First-principles data

At the DFT-r2SCAN level, YIr3Sn2 (P6mm) shows a ρ of 12.52 g cm⁻³, a decomposition energy ΔE_d (compound minus competing phases) of 82 meV per atom, an energy of cohesion of 5.84 eV per atom and a density of states at the Fermi energy of 0.25 per eV per atom. At the r²SCAN+rVV10 level, 2H-molybdenum(IV) telluride shows a ρ of 7.57 g cm⁻³, a decomposition energy ΔE_d (compound minus competing phases) of -79 meV per atom and an energy of cohesion of 3.98 eV per atom. In experiments on it, the density is 7.7 g/cm³ (hexagonal, 298 K) and the cohesive energy is 4.05 eV per atom (heats of formation). According to DFT-r2SCAN, Sc3AsS3 (P4_1, tetragonal) has a ρ of 3.41 g cm⁻³, a decomposition energy ΔE_d (compound minus competing phases) of 37 meV per atom and an energy of cohesion of 5.39 eV per atom. At the r²SCAN+rVV10 level, Cs2HfO3 (Pnma) shows a ρ of 6.13 g cm⁻³, a decomposition energy ΔE_d (compound minus competing phases) of 78 meV per atom and an energy of cohesion of 5.48 eV per atom. According to DFT-r2SCAN, Nb2AuC (P-3m1) has a ρ of 10.85 g cm⁻³, a decomposition energy ΔE_d (compound minus competing phases) of 23 meV per atom, an energy of cohesion of 6.42 eV per atom and a density of states at the Fermi energy of 0.61 per eV per atom. According to DFT-r2SCAN, Hf2BBi2 (P-3m1) has a ρ of 10.94 g cm⁻³, a decomposition energy ΔE_d (compound minus competing phases) of 13 meV per atom, an energy of cohesion of 5.16 eV per atom and a density of states at the Fermi energy of 0.27 per eV per atom. At the r²SCAN+rVV10 level, CaY3MgInSe8 (Pmn21) shows a ρ of 4.48 g cm⁻³, a decomposition energy ΔE_d (compound minus competing phases) of 23 meV per atom and an energy of cohesion of 4.77 eV per atom. At the DFT-r2SCAN level, CsBa3HfTa2O9(BO3) (P4bm, tetragonal) shows a ρ of 6.82 g cm⁻³, a decomposition energy ΔE_d (compound minus competing phases) of 71 meV per atom and an energy of cohesion of 6.62 eV per atom. At the DFT-r2SCAN level, NaSrHO (P4/nmm, tetragonal) shows a ρ of 3.32 g cm⁻³, a decomposition energy ΔE_d (compound minus competing phases) of 30 meV per atom and an energy of cohesion of 3.61 eV per atom. According to DFT-r2SCAN, Sr10Mg9Si10 (P-4, tetragonal) has a ρ of 2.96 g cm⁻³, a decomposition energy ΔE_d (compound minus competing phases) of 57 meV per atom, an energy of cohesion of 3.18 eV per atom and a density of states at the Fermi energy of 0.30 per eV per atom. According to DFT-r2SCAN, AuInTe2 (R-3m, rhombohedral) has a ρ of 6.79 g cm⁻³, a decomposition energy ΔE_d (compound minus competing phases) of 148 meV per atom, an energy of cohesion of 2.78 eV per atom and a density of states at the Fermi energy of 0.02 per eV per atom. At the DFT-r2SCAN level, Cu6GaGe (P4/mmm, tetragonal) shows a ρ of 8.88 g cm⁻³, a decomposition energy ΔE_d (compound minus competing phases) of 25 meV per atom and a density of states at the Fermi energy of 0.25 per eV per atom. At the r²SCAN+U level, RbMo5O8 (C2/m, monoclinic) shows a ρ of 6.02 g cm⁻³ and a decomposition energy ΔE_d (compound minus competing phases) of 53 meV per atom. At the r²SCAN+rVV10 level, CaY2Te4 (P2_1/c, monoclinic) (spin-restricted) shows a ρ of 4.87 g cm⁻³ and an energy of cohesion of 4.61 eV per atom. According to r²SCAN+rVV10, Rb2Zn6O7 (Pnnm, orthorhombic) has a ρ of 5.65 g cm⁻³, a decomposition energy ΔE_d (compound minus competing phases) of 7 meV per atom and an energy of cohesion of 3.73 eV per atom. At the DFT-r2SCAN level, LaAc3Fe2Ga2O12 (R32, rhombohedral) shows a ρ of 8.48 g cm⁻³, a decomposition energy ΔE_d (compound minus competing phases) of 11 meV per atom and an energy of cohesion of 6.05 eV per atom. According to DFT-r2SCAN, Cs3Ta2As4O12Cl (P2_1/m, monoclinic) has a ρ of 4.73 g cm⁻³, a decomposition energy ΔE_d (compound minus competing phases) of 24 meV per atom and an energy of cohesion of 5.03 eV per atom. According to DFT-r2SCAN, Nb6Si2O11 (R-3m, rhombohedral) has a ρ of 5.20 g cm⁻³, a decomposition energy ΔE_d (compound minus competing phases) of 103 meV per atom and an energy of cohesion of 6.64 eV per atom. According to r²SCAN+rVV10, NbPdSi (Pnma) has a ρ of 8.42 g cm⁻³, a decomposition energy ΔE_d (compound minus competing phases) of -21 meV per atom, an energy of cohesion of 6.07 eV per atom and a density of states at the Fermi energy of 0.55 per eV per atom. At the DFT-r2SCAN level, HgZr4N3 (R3m) shows a ρ of 8.63 g cm⁻³, a decomposition energy ΔE_d (compound minus competing phases) of 31 meV per atom, an energy of cohesion of 6.22 eV per atom and a density of states at the Fermi energy of 0.37 per eV per atom. At the r²SCAN+rVV10 level, Hf2NI2 (P-3c1) shows a ρ of 9.30 g cm⁻³, a decomposition energy ΔE_d (compound minus competing phases) of 254 meV per atom, an energy of cohesion of 5.32 eV per atom and a density of states at the Fermi energy of 0.29 per eV per atom. At the DFT-r2SCAN level, ordered CoGe0.5Si0.5 (P2_1, monoclinic) shows a ρ of 8.07 g cm⁻³, a decomposition energy ΔE_d (compound minus competing phases) of 71 meV per atom, an energy of cohesion of 4.70 eV per atom and a density of states at the Fermi energy of 0.19 per eV per atom. At the DFT-r2SCAN level, ordered CdTe0.75S0.25 (I-42m, tetragonal) shows a ρ of 5.52 g cm⁻³, a decomposition energy ΔE_d (compound minus competing phases) of 18 meV per atom and an energy of cohesion of 2.37 eV per atom. According to r²SCAN+rVV10, ordered Mg0.25Hg0.75Se (P-43m, cubic) has a ρ of 6.93 g cm⁻³, a decomposition energy ΔE_d (compound minus competing phases) of 37 meV per atom and an energy of cohesion of 2.38 eV per atom.